First-principles data

We ran r2SCAN meta-GGA on interfacial O interstitial, ScSi(010) on Si(001) (1.69·10¹⁴ at./cm²) (remark: an idealized interface; this method failed its lab check) and found that its dopant segregation energy (interface minus Si bulk) is -1.24 eV, its bulk-to-interface segregation energy ΔE_seg (ScSi bulk reference) is -0.05 eV and its partition energy ΔE_part (ScSi − Si) is -1.19 eV. When Al in place of Si at the interface of NiSi(010) on Si(001) (0.84×10¹⁴ per cm²) is calculated with r2SCAN meta-GGA (remark: an idealized interface; this method failed its lab check), the dopant segregation energy (interface minus Si bulk) is -1.50 eV, the bulk-to-interface segregation energy ΔE_seg (NiSi bulk reference) is -0.15 eV and the ΔSBH for electrons (doped − undoped) is 0.01 eV. When As substituting for Ge or Si at the PtSi(110)/Si0.5Ge0.5(111) interface (1.25·10¹⁴ at./cm²) is calculated with HSE06 hybrid DFT (remark: a nearly equal site gives another shift; the reference site may not be converged; a lone dopant may differ; an idealized interface; the same calculation in r2SCAN failed its lab check), the bulk-to-interface segregation energy ΔE_seg (Si0.5Ge0.5 bulk reference) is -0.93 eV, the bulk-to-interface segregation energy ΔE_seg (PtSi bulk reference) is -1.75 eV and the impurity transfer energy from bulk Si0.5Ge0.5 to bulk PtSi is 0.82 eV. When a substitutional Ga impurity (Ge or Si site) at the Si0.5Ge0.5-on-Si(111) interface (0.65·10¹⁴ at./cm²) is calculated with r2SCAN meta-GGA (remark: the alloy is an ordered stand-in), the dopant segregation energy (interface minus Si bulk) is -0.22 eV and the bulk-to-interface segregation energy ΔE_seg (Si0.5Ge0.5 bulk reference) is 0.07 eV.